Computed values

When PtAg3 (space group Pm-3m, cubic) (+3% strain applied along the [111] axis) is calculated with MS-PBEl (remark: doubtful), the Fermi-surface average of v_F is 8.840 10⁵ m/s.